First-principles data

H_i point defect near the interface of a-HfO₂ on a-InGa₃Zn₂O₈, 0.9 Å inside a-InGa₃Zn₂O₈ from interface 1, O coordination number 1 (q = +1) and 1 (q = -1); HISS (remark: one site in one model; one charge is only metastable; the glass itself may hold the carrier; includes a wider rearrangement of the stack; the H stays a proton, with its electrons on the stack's own atoms; the same calculation in HSE06 missed its lab check); (+1/-1) charge transition level above the a-InGa₃Zn₂O₈ VBM 4.69 eV
Sn on Ga's site with added H near the interface of amorphous Al2O3 on amorphous InGa3Zn2O8, 0.7 Å into the amorphous InGa3Zn2O8 from interface 1; HSE06 (remark: one site in one model; the glass itself may hold the carrier; an unsure charge correction; this method missed its lab check); (+2/0) charge transition level above the a-InGa₃Zn₂O₈ VBM 2.76 eV